When Cl at the Σ5 (001) twist grain boundary in fcc Rh (one solute atom per 0.72 nm²) is calculated with RPBE (remark: the same calculation in r2SCAN missed its lab check), the lowest segregation energy, referenced to a substitutional site in bulk Rh (negative values favour segregation) is -1.39 eV. When P at the Rh(111)/β-Si3N4(0001) coincidence interface (most compressed Rh site substituted (one solute per 1.56 nm²), 25:3 commensurate cells, misorientation 30°, Si3N4 strains 2% and 2%) is calculated with DFT (r2SCAN) (remark: not checked against measurements; an idealized interface, with no sites tried inside the Si3N4), the ΔE_seg (bulk Rh substitutional reference, negative = exothermic segregation) is -0.77 eV.